Ag3MgB (space group P63/mmc) | PET-OMAD-S (machine-learned potential) | cell volume per atom 15.3 A^3/atom
Pd2V3 (space group I4/mmm) | PBEsol+SOC | electronic density of states near the Fermi level (within about 0.2 eV) 0.938 states/eV per atom